ordered Ga0.5Al0.5Sb0.75As0.25 (Pm)
functional: r²SCAN
conduction-band effective mass: 0.07 mₑ

Sc2In2AlGaN6 (Cm)
functional: MACE-MPA-0 (machine-learned potential)
formation energy per atom: -0.8 eV/atom

RbKRhF6 (F-43m)
functional: GGA-PBE
remark: doubtful
average DOS within approximately ±0.4 eV of the Fermi level: 0.466 states/eV per atom
spin polarization near the Fermi level: -75.64 %

AlSc2N3 (I4/mmm), (0 0 1) surface plane, film thickness 13.1 Å
functional: DFT-LDA
remark: doubtful: it includes the strain energy of another functional's geometry
surface energy σ: 1.2 J/m²

AlBN2 (P3m1), (11-20) surface plane, film thickness 8.6 Å
functional: GGA-PBEsol
electron affinity χ: 2.5 eV

Pt (platinum), neutral vacancy, 27-atom simulation cell, with respect to the elemental phases
functional: GGA-PBEsol
remark: doubtful
formation enthalpy: 0.9 eV
expt.: Pt (Fm-3m): vacancy formation energy 1.51 eV (monovacancy formation enthalpy)

ordered Ga0.5Al0.5Sb (P3m1), (11-20) surface plane, film thickness 11.0 Å
functional: PBE0@PBE
electron affinity χ: 3.4 eV

OsRuAs4 (P2/m), (1 1 0) surface plane, film thickness 8.0 Å
functional: GGA-PBE
surface energy σ: 1.3 J/m²

Zr3Pd4Si2 (P-62m)
functional: SevenNet-l3i5 (machine-learned potential)
remark: doubtful: it relaxed to a cell whose proportions differ from the given one's by over 8%
formation energy per atom: -0.9 eV/atom

LaAu (Cmcm), Zr substituting for La, 1 in 12
functional: GGA-PBEsol
substitutional energy: 1.0 eV

wurtzite CdO (P63mc), neutral Cu interstitial, 36-atom cell, O-rich
functional: r²SCAN
formation enthalpy: 1.2 eV

CuPt-ordered Ga0.5Al0.5As (R3m), (11-20) surface plane, film thickness 6.1 Å
functional: GGA-PBE
ionization potential: 5.2 eV